We ran DD-PBE0 on HSE06 geometries on a C-for-B substitution next to a Mg-for-B substitution in h-boron nitride (at the measured lattice, charge +1, spin 1/2, about C1 symmetry, nucleus: N with 2 B at 1.42 to 1.43 Å and 1 Mg at 1.97 Å, with the most spin) and found that its isotropic hyperfine parameter A_iso of ¹⁴N is 45.8 MHz, its dipolar hyperfine coupling T of ¹⁴N (A∥ = A_iso + 2T) is 29.7 MHz, its ¹⁴N nuclear quadrupole coupling constant is 3.28 MHz and its spin-up minus spin-down electron count in the atom's Voronoi cell is 0.574 electrons.
When a B-for-Al substitution next to a N vacancy defect in wurtzite aluminium nitride (charge +2, spin 1/2, about Cs symmetry, nucleus: N with 4 Al at 1.83 to 1.93 Å, 3.12 Å from the atom with the most spin, mean of 2 alike) is calculated with DD-PBE0 on HSE06 geometries, the isotropic hyperfine parameter A_iso of ¹⁴N is 4.94 MHz, the dipolar hyperfine coupling T of ¹⁴N (A∥ = A_iso + 2T) is 1.37 MHz, the ¹⁴N nuclear quadrupole coupling constant is 0.39 MHz and the spin-up minus spin-down electron count in the atom's Voronoi cell is 0.027 electrons.
When Pd on Ga's site in wurtzite GaN (space group P63mc) (charge 0, spin 3/2, about C3v symmetry, nucleus: N with 3 Ga at 1.93 to 1.94 Å and 1 Pd at 2.09 Å, 2.09 Å from the atom with the most spin, mean of 4 alike) is calculated with HSE06, the isotropic hyperfine parameter A_iso of ¹⁴N is 11.4 MHz, the dipolar hyperfine coupling T of ¹⁴N (A∥ = A_iso + 2T) is 4.23 MHz, the ¹⁴N nuclear quadrupole coupling constant is 0.97 MHz, the EFG asymmetry (V_xx − V_yy)/V_zz is 0.03, the spin-up minus spin-down electron count in the atom's Voronoi cell is 0.327 electrons and the site-projected net spin of s character (PAW sphere) is 0.015 electrons.
When a Re-for-Si substitution in β-trisilicon tetranitride (space group P6_3/m, no. 176) (charge +2, spin 1/2, about Cs symmetry, nucleus: N with 2 Si at 1.78 to 1.80 Å and 1 Re at 1.84 Å, 1.84 Å from the atom with the most spin, mean of 2 alike) is calculated with PBEsol on HSE06 geometries, the isotropic hyperfine parameter A_iso of ¹⁴N is -2.95 MHz, the dipolar hyperfine coupling T of ¹⁴N (A∥ = A_iso + 2T) is 1.71 MHz, the ¹⁴N nuclear quadrupole coupling constant is 0.60 MHz and the spin-up minus spin-down electron count in the atom's Voronoi cell is 0.031 electrons.